First-principles data

BaNi₃Li₂ intermetallic (P6/mmm), on the lattice of BaNi3Zn2 by LAK -> near-Fermi-level density of states (DOS, window half-width ≈ 0.2 eV) 0.434 states/eV per atom, spin polarization near the Fermi level -36.18 %, maximum site-projected spin moment 0.195 μ_B